First-principles data

[DFT (PBEsol)] HgBa2PSb (P2_1/m): bulk elastic modulus = 31 GPa
[r2SCAN meta-GGA] Co2LaSiN (Cmcm): bulk elastic modulus = 154 GPa
[DFT (PBEsol)] TaKO3 (Pm-3m): bulk elastic modulus = 204 GPa [expt.: bulk modulus 235 GPa (cubic perovskite, adiabatic)]
[MACE-MPA-0 (machine-learned potential)] NiCo3SiGe (Pmn2_1): bulk elastic modulus = 205 GPa
[PET-OMat-S (machine-learned potential)] Ag2CeK2S4 (C2/m): bulk elastic modulus = 34 GPa
[MACE-MPA-0 (machine-learned potential)] Ni3Cu7 (C2/m): bulk elastic modulus = 142 GPa
[MACE-MPA-0 (machine-learned potential)] CuAgZnSnS4 (I-4): bulk elastic modulus = 59 GPa
[PET-OMAD-S (machine-learned potential)] PtCdGe (Pnma) (remark: doubtful: it relaxed to a cell whose proportions differ from the given one's by over 8%): bulk elastic modulus = 119 GPa
[DFT (PBEsol)] KSO4 (P-1): bulk elastic modulus = 18 GPa
[SevenNet-l3i5 (machine-learned potential)] ordered Hf0.5Zr1.5NiGeSi (Cm): bulk elastic modulus = 152 GPa
[PET-OMAD-S (machine-learned potential)] Mg12RhIn3 (P4/mmm): bulk elastic modulus = 43 GPa
[HSE06 hybrid DFT] Sr2InGa3O8 (R-3m): bulk elastic modulus = 147 GPa
[DFT (PBEsol)] RuMgO4 (P2_1/c): bulk elastic modulus = 140 GPa
[SevenNet-0 (machine-learned potential)] InAu5 (P2/m): bulk elastic modulus = 121 GPa
[PET-OMAD-S (machine-learned potential)] La4AsPTe2 (Pmm2): bulk elastic modulus = 62 GPa
[MACE-MPA-0 (machine-learned potential)] TaHfGe (I4/mmm): bulk elastic modulus = 162 GPa
[PET-OMat-S (machine-learned potential)] Cu4Ca3Si2 (C2/m): bulk elastic modulus = 53 GPa
[SevenNet-0 (machine-learned potential)] NiFe2Pt2Si2 (Cm): bulk elastic modulus = 190 GPa
[MACE-MPA-0 (machine-learned potential)] Al3Cu8Ru (P3m1): bulk elastic modulus = 141 GPa
[EAM (force field)] Ti4Cu5Ag (Cmmm) (remark: doubtful: it relaxed to a cell whose proportions differ from the given one's by over 8%): bulk elastic modulus = 111 GPa
[DFT (PBEsol)] La2PtAl (R3m): bulk elastic modulus = 49 GPa
[DFT (PBEsol)] Al2BaS4 (Cccm): bulk elastic modulus = 36 GPa
[GFN1-xTB (tight binding)] B3AlNAs2P (Amm2): bulk elastic modulus = 138 GPa
[DFT (PBEsol)] ordered Cd0.6Hg0.4S0.8Te0.2 (Imm2): bulk elastic modulus = 56 GPa